Task: estimate the SevenNet-0 (machine-learned potential) result for Al4SnO8 (space group C2/m, monoclinic) ((001) plane strained biaxially by -1.5%).
Answer: elastic strain energy 4.919 meV per atom and average in-plane stress (tensile positive) -4.830 GPa

Q: What does SevenNet-l3i5 (machine-learned potential) give for MgCdSn2Se4 (space group Cmmm, orthorhombic) (uniaxially strained by -1.6% along [001])?
A: The elastic strain energy is 1.071 meV per atom and the uniaxial stress (tension positive) is -0.857 GPa.

Q: What does RPBE give for BaSrTi2O6 (space group P4mm, tetragonal) (under uniaxial strain of +2.4% in the [100] direction, other dimensions fixed)?
A: The elastic strain energy is 5.415 meV per atom and the uniaxial stress (tension positive) is 5.291 GPa.

Task: estimate the EAM (force field) result for Fe3Co2Ni (space group P-3m1, trigonal) ((0001) plane strained biaxially by +1.5%).
Answer: elastic strain energy 5.751 meV per atom and average in-plane stress (tensile positive) 5.222 GPa

Task: estimate the PET-OMAD-S (machine-learned potential) result for fluorite-type NiSi2 (uniaxially strained by +1% along [111]).
Answer: elastic strain energy 0.436 meV per atom and uniaxial stress (tension positive) 1.206 GPa

Task: estimate the PBEsol result for Al4Hf3C6 (space group R-3m, rhombohedral) ((0001) plane strained biaxially by -0.75%).
Answer: elastic strain energy 2.108 meV per atom and average in-plane stress (tensile positive) -3.872 GPa

Q: What does GFN1-xTB (tight binding) give for SiGe7 (space group Pmm2) (+0.5% biaxial strain in the (001) plane)?
A: The elastic strain energy is 0.387 meV per atom and the average in-plane stress (tensile positive) is 0.576 GPa.

Q: What does PET-OMat-S (machine-learned potential) give for Fe3SnSi (space group R3m, rhombohedral) ((0001) plane strained biaxially by +2%)?
A: The elastic strain energy is 9.399 meV per atom and the average in-plane stress (tensile positive) is 4.930 GPa.

Task: estimate the PBEsol result for TiCo6Ge6 (space group P6/mmm, hexagonal) ((0001) plane strained biaxially by -4.5%) (remark: doubtful).
Answer: elastic strain energy 68.89 meV per atom

Q: What does r2SCAN give for β-K2CO3 (uniaxially strained by +0.5% along [010])?
A: The elastic strain energy is 0.052 meV per atom and the uniaxial stress (tension positive) is 0.310 GPa.

Task: estimate the MACE-MPA-0 (machine-learned potential) result for MnCoSn4 (space group I422, tetragonal) (+2.25% biaxial strain parallel to (110), zero out-of-plane strain).
Answer: elastic strain energy 10.62 meV per atom and average in-plane stress (tensile positive) 3.639 GPa

Task: estimate the rigid-ion Morse (force field) result for Ruddlesden-Popper Sr2ZrO4 (space group I4/mmm, tetragonal) (uniaxially strained by +1% along [110]).
Answer: elastic strain energy 0.725 meV per atom and uniaxial stress (tension positive) 1.473 GPa

Q: What does rev-vdW-DF2 give for Bi2O3 (space group Fd-3m, cubic) ((111) plane strained biaxially by +1%)?
A: The elastic strain energy is 0.514 meV per atom and the average in-plane stress (tensile positive) is 0.685 GPa.

Q: What does PBE+D3(BJ) give for cristobalite-type BPO4 (space group I-4, tetragonal) ((001) plane strained biaxially by -1%)?
A: The elastic strain energy is 0.591 meV per atom and the average in-plane stress (tensile positive) is -0.850 GPa.

Q: What does rigid-ion Morse (force field) give for Ba2TiSnO6 (space group P4/mmm, tetragonal) ((100) plane strained biaxially by +0.8%)?
A: The elastic strain energy is 1.372 meV per atom and the average in-plane stress (tensile positive) is 2.015 GPa.

Q: What does PBEsol give for Mg14AgSb (space group P-6m2, hexagonal) (uniaxially strained by -2% along [0001]) (remark: doubtful)?
A: The elastic strain energy is 2.254 meV per atom.

Q: What does MACE-MPA-0 (machine-learned potential) give for NaFeAs (space group P4/nmm, tetragonal) ((001) plane strained biaxially by -1.2%)?
A: The elastic strain energy is 1.683 meV per atom and the average in-plane stress (tensile positive) is -1.377 GPa.

Q: What does PBE give for HfTiO4 (space group Cm) (+3% biaxial strain in the (010) plane, other dimensions held)?
A: The elastic strain energy is 24.11 meV per atom and the average in-plane stress (tensile positive) is 8.602 GPa.

Task: estimate the MEAM (force field) result for Co (space group Fm-3m, cubic) (uniaxially strained by +0.75% along [111]).
Answer: elastic strain energy 0.532 meV per atom and uniaxial stress (tension positive) 2.056 GPa

Q: What does MEAM (force field) give for AlN (uniaxially strained by +0.8% along [11-20])?
A: The elastic strain energy is 0.371 meV per atom and the uniaxial stress (tension positive) is 1.396 GPa.

Task: estimate the PBEsol result for InGa2Al2As5 (space group I-4m2, tetragonal) (+3% biaxial strain parallel to (001), zero out-of-plane strain).
Answer: elastic strain energy 18.11 meV per atom and average in-plane stress (tensile positive) 3.982 GPa

Task: estimate the PBE result for CaAgAs (space group P-62m) (+1.6% biaxial strain in the (0001) plane, other dimensions held).
Answer: elastic strain energy 4.570 meV per atom and average in-plane stress (tensile positive) 2.080 GPa

Q: What does PET-MAD-S 1.6 (machine-learned potential) give for BaGa2H2 (space group P-3m1, trigonal) (uniaxially strained by +3% along [0001])?
A: The elastic strain energy is 2.953 meV per atom and the uniaxial stress (tension positive) is 1.797 GPa.

Task: estimate the PBEsol result for GeSi2O6 (space group C2, monoclinic) (uniaxially strained by +2.4% along [100]).
Answer: elastic strain energy 1.293 meV per atom and uniaxial stress (tension positive) 1.406 GPa